Simulation summary

r2SCAN+rVV10 predicts that Pt2Ni3B2 in C2/m (at 3 GPa) has a density of states within about 0.2 eV of the Fermi level of 0.450 states/eV per atom.
MS-B86bl gives Cu3Ni5 in Cmmm a density of states within about 0.2 eV of the Fermi level of 0.841 states/eV per atom, a spin polarisation near the Fermi level of -57.15 % and a largest spin moment on one atom of 0.618 μB.
DFT-PBEsol predicts that Cu3Cr in Pmmn (on the lattice of CrRh3) has a density of states within about 0.2 eV of the Fermi level of 0.679 states/eV per atom, a spin polarisation near the Fermi level of 22.46 % and a largest spin moment on one atom of 3.221 μB.
hybrid DFT (HSE06) predicts that ZnAu2Sc in Fm-3m has a density of states within about 0.2 eV of the Fermi level of 0.396 states/eV per atom and a mean Fermi velocity of 9.266 10⁵ m/s.
DFT (r2SCAN) predicts that Co2ZnSn4 in R-3m has a density of states within about 0.2 eV of the Fermi level of 0.463 states/eV per atom.
DFT-PBEsol gives Sn2Ag2YCa in P-3m1 a density of states within about 0.2 eV of the Fermi level of 0.429 states/eV per atom, a shear modulus (Hill average) of 33.80 GPa, a Young's modulus (Hill average) of 84.34 GPa, an elastic constant C11 of 132.4 GPa, an elastic constant C12 of 41.94 GPa and an elastic constant C13 of 32.42 GPa.
rev-vdW-DF2 gives GaAlNBi in Pmn2_1 (on the lattice of GaAlNSb) a density of states within about 0.2 eV of the Fermi level of 0.304 states/eV per atom.
AM05 gives AuV in P4/mmm (+3% uniaxial strain along [001]) a density of states within about 0.2 eV of the Fermi level of 1.207 states/eV per atom and a mean Fermi velocity of 3.488 10⁵ m/s.
DFT (r2SCAN) predicts that Pt4Pd5 in C2/m (on the lattice of Pd5Au4) has a density of states within about 0.2 eV of the Fermi level of 1.984 states/eV per atom.
optB88-vdW gives ordered MnRu2Si0.5Ge0.5 in P4/mmm (on the lattice of Mn2Co4SiGe) a density of states within about 0.2 eV of the Fermi level of 0.536 states/eV per atom, a spin polarisation near the Fermi level of 77.96 % and a largest spin moment on one atom of 2.694 μB.
hybrid DFT (HSE06) predicts that BaYCu2Sn2 in P-3m1 has a density of states within about 0.2 eV of the Fermi level of 0.343 states/eV per atom.
DFT-PBEsol predicts that AlTa3 in P4/mmm has a density of states within about 0.2 eV of the Fermi level of 0.621 states/eV per atom, a shear modulus (Hill average) of 77.53 GPa, a Young's modulus (Hill average) of 204.4 GPa, an elastic constant C11 of 255.9 GPa, an elastic constant C12 of 175.8 GPa and an elastic constant C13 of 130.2 GPa.
AM05 predicts that Fe3PtNi2 in Cmmm (+3.6% shear strain between [001] and [100]) has a density of states within about 0.2 eV of the Fermi level of 0.623 states/eV per atom, a spin polarisation near the Fermi level of -40.83 % and a largest spin moment on one atom of 2.682 μB.
DFT-PBEsol predicts that Pt6GeSi2 in Fmmm has a density of states within about 0.2 eV of the Fermi level of 0.258 states/eV per atom.
DFT-PBEsol predicts that SnPd2SrP in I4mm (-1.2% biaxial strain in the (001) plane) has a density of states within about 0.2 eV of the Fermi level of 0.475 states/eV per atom, an energy relative to the unstrained cell of 2.261 meV/atom and a mean in-plane stress, positive in tension of -1.332 GPa.
AM05 gives PdPtSi2 in P2_1/m a density of states within about 0.2 eV of the Fermi level of 0.244 states/eV per atom.